wz-GaN with a cation-site Gd concentration of 16.7%, biaxially strained (+2%) (0001) film, single Ga40Gd8N48 SQS, coherent polarization reversal through the layered hexagonal phase | GGA-PBEsol (remark: not checked against measurements) | energy barrier to polarisation reversal, ΔE_b 350.7 meV per formula unit | total energy change on polarization reversal with the dopant configuration frozen 1.8 meV per formula unit
polar orthorhombic (Pca21) HfO2 with Lu on 12.5% of the cation sites and Ta on 12.5% of the cation sites, stress-free, one quasi-random Hf24Lu4Ta4O64 cell, uniform polarization reversal with oxygen crossing the cation planes, through Pbcm | HSE06 on r²SCAN+rVV10 geometries (remark: not checked against measurements) | energy barrier to polarisation reversal, ΔE_b 185.0 meV per formula unit
Hf0.5Zr0.5O2 (polar orthorhombic, No. 29) doped with Lu and Nb on 12.5% and 12.5% of the cation sites respectively, stress-free, one Hf12Zr12Lu4Nb4O64 SQS, most favourable unconstrained ferroelectric reversal path identified in a cell of 32 f.u. | DFT-LDA (remark: not checked against measurements) | energy barrier to polarisation reversal, ΔE_b 35.9 meV per formula unit
polar orthorhombic (Pca21) ZrO2 with Y on 3.12% of the cation sites, Sc on 3.12% of the cation sites and compensating vacancies on 1.56% of the O sites, stress-free, one quasi-random Zr30YScO63 cell, uniform polarization reversal through the tetragonal structure | GGA-PBEsol (remark: not checked against measurements) | energy barrier to polarisation reversal, ΔE_b 31.0 meV per formula unit | total energy change on polarization reversal with the dopant configuration frozen 7.5 meV per formula unit | half the switched polarization along c 49.9 μC/cm2
lead-doped Hf0.5Zr0.5O2 in the polar Pca2_1 phase, Pb on 9.38% of cation sites with compensating V_O on 4.69% of O sites, σ = 0, Zr15Hf14Pb3O61 SQS (one configuration), homogeneous P reversal through Pbcm, O anions traversing the metal planes | r²SCAN+rVV10 (remark: not checked against measurements) | energy barrier to polarisation reversal, ΔE_b 116.5 meV per formula unit | total energy change on polarization reversal with the dopant configuration frozen 2.1 meV per formula unit | half the switched polarization along c 61.8 μC/cm2
ZrO2:Ge (Pca2₁, Ge on 6.25% of cation sites), (001) layer under equibiaxial strain of -3%, one Zr30Ge2O64 special quasi-random cell, domain-wall-free polarization reversal through the tetragonal phase | GGA-PBEsol (remark: not checked against measurements) | energy barrier to polarisation reversal, ΔE_b 41.7 meV per formula unit | total energy change on polarization reversal with the dopant configuration frozen 9.4 meV per formula unit | half the switched polarization along c 57.2 μC/cm2
wurtzite GaN co-doped with Mg (4.17% of cation sites) and Si (4.17% of cation sites), zero stress, single Ga44Mg2Si2N48 SQS, homogeneous polarization switching via the nonpolar h-BN-like phase | DFT-LDA (remark: not checked against measurements) | energy barrier to polarisation reversal, ΔE_b 466.7 meV per formula unit | total energy change on polarization reversal with the dopant configuration frozen 0.5 meV per formula unit | half the switched polarization along c 136.9 μC/cm2
wurtzite GaN co-doped with Zn (12.5% of cation sites) and Zr (12.5% of cation sites), zero stress, single Ga36Zn6Zr6N48 SQS, homogeneous polarization switching via the nonpolar h-BN-like phase | GGA-PBEsol (remark: not checked against measurements) | energy barrier to polarisation reversal, ΔE_b 291.9 meV per formula unit | total energy change on polarization reversal with the dopant configuration frozen -4.0 meV per formula unit | half the switched polarization along c 123.3 μC/cm2
strontium-doped HfO2 in the polar Pca2_1 phase, Sr on 3.12% of cation sites with compensating V_O on 1.56% of O sites, uniform cation-plane-crossing switching path through Pbcm (oxygen crosses), (111) film, ε_biax = +3%, one quasirandom Hf31SrO63 cell | DFT-LDA (remark: not checked against measurements) | energy barrier to polarisation reversal, ΔE_b 170.7 meV per formula unit | total energy change on polarization reversal with the dopant configuration frozen -1.7 meV per formula unit | half the switched polarization along c 72.2 μC/cm2
magnesium-doped HfO2 in the polar Pca2_1 phase, Mg on 3.12% of cation sites with compensating V_O on 1.56% of O sites, uniform cation-plane-crossing switching path through Pbcm (oxygen crosses), (111) film, ε_biax = 0%, one quasirandom Hf31MgO63 cell | r²SCAN+rVV10 (remark: not checked against measurements) | energy barrier to polarisation reversal, ΔE_b 162.1 meV per formula unit | total energy change on polarization reversal with the dopant configuration frozen 0.0 meV per formula unit | half the switched polarization along c 66.9 μC/cm2 | spontaneous polarisation normal to the film surface, P_s,⊥ 39.0 μC/cm2
polar orthorhombic (Pca21) ZrO2 with La on 3.12% of the cation sites and F on 1.56% of the anion sites, stress-free, one quasi-random Zr31LaO63F cell, uniform polarization reversal through the tetragonal structure | HSE06 on r²SCAN+rVV10 geometries (remark: not checked against measurements) | energy barrier to polarisation reversal, ΔE_b 38.0 meV per formula unit
GaN (wurtzite), (0001) film under +2% biaxial strain, lowest of the unconstrained polarization-reversal paths found, 48 f.u. reversed | GGA-PBEsol (remark: not checked against measurements) | energy barrier to polarisation reversal, ΔE_b 107.8 meV per formula unit
wurtzite ZnO with Be on 25% of the cation sites, stress-free, one quasi-random Zn36Be12O48 cell, lowest unconstrained path found for polarization reversal in 48 formula units | HSE06 on r²SCAN+rVV10 geometries (remark: not checked against measurements) | energy barrier to polarisation reversal, ΔE_b 38.3 meV per formula unit
polar orthorhombic (Pca21) Hf0.5Zr0.5O2 with Ca on 3.12% of the cation sites and compensating vacancies on 1.56% of the O sites, (001) film at 0% biaxial strain, one quasi-random Zr16Hf15CaO63 cell, uniform polarization reversal through the tetragonal structure | r²SCAN+rVV10 (remark: not checked against measurements) | energy barrier to polarisation reversal, ΔE_b 49.6 meV per formula unit | total energy change on polarization reversal with the dopant configuration frozen 17.3 meV per formula unit | half the switched polarization along c 48.9 μC/cm2
barium-doped HfO2 in the polar Pca2_1 phase, Ba on 6.25% of cation sites with compensating V_O on 3.12% of O sites, stress-free, one Hf30Ba2O62 SQS, most favourable unconstrained ferroelectric reversal path identified in a cell of 32 f.u. | DFT-LDA (remark: not checked against measurements) | energy barrier to polarisation reversal, ΔE_b 23.2 meV per formula unit
wz-GaN with a cation-site La concentration of 33.3%, biaxially strained (+1%) (0001) film, single Ga32La16N48 SQS, coherent polarization reversal through the layered hexagonal phase | r2SCAN meta-GGA (remark: not checked against measurements) | energy barrier to polarisation reversal, ΔE_b 281.7 meV per formula unit | total energy change on polarization reversal with the dopant configuration frozen 5.3 meV per formula unit | half the switched polarization along c 105.3 μC/cm2
HfO2 in the polar orthorhombic Pca2_1 structure with Gd replacing 6.25% and Ti replacing 3.12% of the cations, charge-balanced by vacancies on 1.56% of the O sites, stress-free, one Hf29Gd2TiO63 SQS, most favourable unconstrained ferroelectric reversal path identified in a cell of 32 f.u. | r2SCAN meta-GGA (remark: not checked against measurements) | energy barrier to polarisation reversal, ΔE_b 34.2 meV per formula unit
calcium-doped ZrO2 in the polar Pca2_1 phase, Ca on 3.12% of cation sites with compensating V_O on 1.56% of O sites, uniform cation-plane-crossing switching path through Pbcm (oxygen crosses), (001) film, ε_biax = +3%, one quasirandom Zr31CaO63 cell | DFT-LDA (remark: not checked against measurements) | energy barrier to polarisation reversal, ΔE_b 126.8 meV per formula unit | total energy change on polarization reversal with the dopant configuration frozen 0.0 meV per formula unit | half the switched polarization along c 67.8 μC/cm2
HfO2:Si (Pca2₁, Si on 6.25% of cation sites), uniform cation-plane-crossing switching path through Pbcm (oxygen crosses), (111) film, ε_biax = -1%, one quasirandom Hf30Si2O64 cell | DFT-LDA (remark: not checked against measurements) | energy barrier to polarisation reversal, ΔE_b 156.0 meV per formula unit | total energy change on polarization reversal with the dopant configuration frozen -8.0 meV per formula unit | half the switched polarization along c 80.4 μC/cm2
wurtzite AlN with Mg on 8.33% of the cation sites and Ti on 8.33% of the cation sites, stress-free, one quasi-random Al40Mg4Ti4N48 cell, uniform polarization reversal through the layered hexagonal structure | DFT-LDA (remark: not checked against measurements) | energy barrier to polarisation reversal, ΔE_b 112.3 meV per formula unit | total energy change on polarization reversal with the dopant configuration frozen 5.5 meV per formula unit | half the switched polarization along c 129.6 μC/cm2
wz-AlN with a cation-site Sc concentration of 25%, biaxially strained (0%) (0001) film, single Al36Sc12N48 SQS, coherent polarization reversal through the layered hexagonal phase | DFT-LDA (remark: not checked against measurements) | energy barrier to polarisation reversal, ΔE_b 236.5 meV per formula unit | total energy change on polarization reversal with the dopant configuration frozen 3.6 meV per formula unit
wurtzite GaN co-doped with Zn (6.25% of cation sites) and Mo (2.08% of cation sites), stress-free, one Ga44Zn3MoN48 SQS, most favourable unconstrained ferroelectric reversal path identified in a cell of 48 f.u. | DFT-LDA (remark: not checked against measurements) | energy barrier to polarisation reversal, ΔE_b 111.0 meV per formula unit
polar orthorhombic (Pca21) ZrO2 with Gd on 6.25% of the cation sites and F on 3.12% of the anion sites, σ = 0, one Zr30Gd2O62F2 SQS supercell, coherent polarization reversal with polar/spacer layer exchange | r²SCAN+rVV10 (remark: not checked against measurements) | energy barrier to polarisation reversal, ΔE_b 49.0 meV per formula unit | total energy change on polarization reversal with the dopant configuration frozen 30.2 meV per formula unit | half the switched polarization along c 49.7 μC/cm2
wurtzite AlN with Sc on 16.7% of the cation sites, (0001) film at +2% biaxial strain, one quasi-random Al40Sc8N48 cell, uniform polarization reversal through the layered hexagonal structure | GGA-PBEsol (remark: not checked against measurements) | energy barrier to polarisation reversal, ΔE_b 157.7 meV per formula unit | total energy change on polarization reversal with the dopant configuration frozen 0.6 meV per formula unit
HfO2 in the polar orthorhombic Pca2_1 structure with Y replacing 6.25% and Sc replacing 6.25% of the cations, charge-balanced by vacancies on 3.12% of the O sites, stress-free, one Hf28Y2Sc2O62 SQS, most favourable unconstrained ferroelectric reversal path identified in a cell of 32 f.u. | DFT-LDA (remark: not checked against measurements) | energy barrier to polarisation reversal, ΔE_b 25.8 meV per formula unit
boron-doped ZrO2 in the polar Pca2_1 phase, B on 6.25% of cation sites with compensating V_O on 1.56% of O sites, stress-free, one Zr30B2O63 SQS, most favourable unconstrained ferroelectric reversal path identified in a cell of 32 f.u. | HSE06 on r²SCAN+rVV10 geometries (remark: not checked against measurements; the saddle is unconfirmed) | energy barrier to polarisation reversal, ΔE_b 64.2 meV per formula unit
HfO2 in the polar orthorhombic Pca2_1 phase, (101) film at 0% in-plane biaxial strain, single-domain switching via the tetragonal structure | GGA-PBEsol (remark: not checked against measurements) | energy barrier to polarisation reversal, ΔE_b 81.5 meV per formula unit | half the switched polarization along c 54.4 μC/cm2
wz-Ga0.75Sc0.25N with a cation-site Al concentration of 33.3%, stress-free, one Ga20Al16Sc12N48 SQS, most favourable unconstrained ferroelectric reversal path identified in a cell of 48 f.u. | r²SCAN+rVV10 (remark: not checked against measurements) | energy barrier to polarisation reversal, ΔE_b 85.8 meV per formula unit
wurtzite Al0.67Sc0.33N doped with Ge (18.8% of cation sites), charge-compensated by cation vacancies (6.25% of cation sites), zero stress, single Al20Sc16Ge9N48 SQS, homogeneous polarization switching via the nonpolar h-BN-like phase | GGA-PBEsol (remark: not checked against measurements) | energy barrier to polarisation reversal, ΔE_b 90.0 meV per formula unit | total energy change on polarization reversal with the dopant configuration frozen 7.6 meV per formula unit | half the switched polarization along c 101.2 μC/cm2
magnesium-doped Hf0.5Zr0.5O2 in the polar Pca2_1 phase, Mg on 3.12% of cation sites with compensating V_O on 1.56% of O sites, unstressed, one Zr16Hf15MgO63 SQS, uniform polarization inversion, polar → tetragonal → reversed polar | DFT-LDA (remark: not checked against measurements) | energy barrier to polarisation reversal, ΔE_b 42.2 meV per formula unit | total energy change on polarization reversal with the dopant configuration frozen 9.6 meV per formula unit | half the switched polarization along c 52.1 μC/cm2
Pca21-phase HfO2 with tin on 6.25% of its cation sites and charge-uncompensated vacancies on 3.12% of its O sites, σ = 0, one Hf30Sn2O62 SQS supercell, coherent polarization reversal with polar/spacer layer exchange | GGA-PBEsol (remark: not checked against measurements; another path to the same state is lower) | energy barrier to polarisation reversal, ΔE_b 90.6 meV per formula unit
wz-AlN with a cation-site Lu concentration of 33.3%, biaxially strained (+1%) (0001) film, single Al32Lu16N48 SQS, coherent polarization reversal through the layered hexagonal phase | GGA-PBEsol (remark: not checked against measurements) | energy barrier to polarisation reversal, ΔE_b 220.2 meV per formula unit | total energy change on polarization reversal with the dopant configuration frozen 1.6 meV per formula unit | half the switched polarization along c 101.5 μC/cm2